ordered AlP0.5As0.5 (R3m, No. 160), at 3 GPa by PBE0@PBE → calculated lowest direct band-gap energy E_dir 3.607 eV
Sr2ZrTiO6 (P4/mmm, No. 123) by DFT (PBEsol) (remark: doubtful) → hole effective mass m_h* harmonically averaged over directions 1.373 m₀
Mg3Pd3As4 (P-43m, No. 215), uniaxial [111] strain of +1.6% by DFT-LDA → calculated band-gap energy 0.0 eV
wurtzite MgO (P63mc), +1% biaxial strain in the (10-10) plane by r2SCAN+D3(BJ) → strain energy 0.870 meV per atom, average in-plane stress (tensile positive) 1.520 GPa
Ti3Cr3S (Cm, No. 8), +0.8% (010) biaxial strain by DFT-LDA → V/N 13 Å³ per atom
InGa3Al2N6 (Cm), +1% biaxial strain in the (001) plane by DFT (PBEsol) → calculated lowest direct band-gap energy E_dir 1.606 eV
ordered Cd0.75Zn0.25O (Pm-3m, No. 221) by DFT-LDA (remark: doubtful: it includes the strain energy of another functional's geometry) → ΔH_f -1.3 eV per atom
NbTi3Si8 (Pmm2, No. 25) by PET-OMAD-S (machine-learned potential) → Hill-averaged shear modulus G_H 95.70 GPa, E_VRH 233.3 GPa, ν_VRH 0.219, polycrystalline longitudinal sound velocity 7.657 km/s, isotropic aggregate V_S 4.594 km/s, Debye temperature from elastic wave velocities 626.7 K
Pd5CdAs (P4/mmm), -1.5% uniaxial strain along [001] by DFT (PBE) → V/N 17 Å³ per atom
CdS (P63mc, No. 186), at the lattice parameters of CdSe by DFT (PBE) → c33 57.47 GPa, c44 16.43 GPa, ν_VRH 0.227, polycrystalline longitudinal sound velocity 3.584 km/s, isotropic aggregate V_S 2.129 km/s, Debye temperature from elastic wave velocities 226.9 K; vs expt.: unstrained CdS (P63mc): Poisson's ratio 0.38, Debye temperature 219 K; unstrained CdS (hexagonal (6mm), P63mc): C44 14.89 GPa (single crystal); unstrained CdS (hexagonal, point group 6mm, P63mc): longitudinal speed of sound 4500 m/s (single crystal, extensional mode), transverse speed of sound 1800 m/s (single crystal, shear mode); unstrained CdS (wurtzite, P63mc): C33 91.83 GPa (single crystal, 300 K, adiabatic)
Ag2Cu2Cl3Br (Pmm2, No. 25) by r2SCAN+D4 (remark: doubtful: it includes the strain energy of another functional's geometry) → ΔH_f -0.5 eV per atom
Cs2AgGaCl6 (P-3m1, No. 164), uniaxial [0001] strain of +1.6% by SevenNet-l3i5+D3(BJ) (machine-learned potential) → lowest optical phonon frequency at Γ (imaginary shown as negative) 28.55 cm-1
ordered Ge0.25Si0.75 (P3m1, No. 156), +1.2% (0001) biaxial strain by GLLB-SC → conduction-band effective mass 0.29 m₀
ZrNb5CN5 (P3m1, No. 156) by PET-OMat-S (machine-learned potential) → ΔH_f -1.1 eV per atom
ordered Ge1.5Si1.5N4 (Pm, No. 6), +0.75% (001) biaxial strain by DFT (PBEsol) → V/N 11 Å³ per atom
PdNiSi2 (P4mm, No. 99), at 1.5 GPa by optB88-vdW → density of states within about 0.2 eV of the Fermi energy 0.279 states/eV per atom, mean magnitude of the group velocity on the Fermi surface 6.503 10⁵ m/s
SrMn4Ga12 (Im-3m) by DFT (PBE) → cell parameter a 9.270 Å
ErCo9In2 (P63/mmc, No. 194) by DFT (PBE) → V/N 14 Å³ per atom
NiBr2, free-standing 2D crystal, uniaxially strained in-plane by +1%, normal to a shortest lattice vector by DFT (PBE) → maximum site-projected spin moment 1.399 μB, strain energy 0.538 meV per atom, uniaxial stress as force per unit width (positive for tension) 0.434 N/m
Fe2S3 (R-3c), -3% uniaxial strain along [0001] by r2SCAN meta-GGA (remark: doubtful) → density of states within about 0.2 eV of the Fermi energy 0.183 states/eV per atom
TiTaAl2 (P4/mmm) by DFT (PBEsol) → density of states within about 0.2 eV of the Fermi energy 0.630 states/eV per atom, mean magnitude of the group velocity on the Fermi surface 4.698 10⁵ m/s
Al2O3 (R-3, No. 148), uniaxial [0001] strain of +1% by DFT (PBEsol) → conduction-band effective mass 0.39 m₀
SnPbSi (Cm, No. 8) by PET-OMAD-S (machine-learned potential) → lowest optical phonon frequency at Γ (imaginary shown as negative) 31.84 cm-1
LiCo2 (P63/mmc, No. 194), ferromagnetically ordered by DFT (PBEsol) → V/N 12 Å³ per atom
ZrSiSe4 (P-4m2), at 2 GPa by DFT (PBE) → density of states within about 0.2 eV of the Fermi energy 0.173 states/eV per atom
hexagonal InGaO3 by DFT (PBEsol) → conduction-band effective mass 0.19 m₀
WS2, free-standing 2D crystal, uniaxially strained in-plane by +1.5%, normal to a shortest lattice vector by DFT (PBE) → lateral strain ε_lat (in-plane) -0.236 %
EuCd2Ag3 (Cmmm, No. 65), at the lattice parameters of EuAg3Au2 by DFT (PBEsol) → average distance from each atom to its closest neighbor 2.836 Å, average Cd-site bond length (8 nearest neighbors) 2.786 Å
LuTaCl8 (P2, No. 3) by PBE+D3(BJ) → V/N 27 Å³ per atom
TlMnF3 (Pm-3m), +0.75% uniaxial strain along [001] by r2SCAN meta-GGA → magnetic moment 0.0 μB/atom
NiCl2, free-standing 2D crystal by HSE06 hybrid DFT → calculated band-gap energy 4.1 eV
cubic Na3PS4, uniaxial [111] strain of +1.5% by DFT (PBEsol) → static dielectric constant 11